- HfTaNbWC4 [Cm], -0.5% [001] uniaxial strain: HSE06 average DOS within approximately ±0.2 eV of the Fermi level 0.241 states/eV per atom, elastic strain energy 0.464 meV atom⁻¹, axial stress under uniaxial loading (tensile positive) -2.719 GPa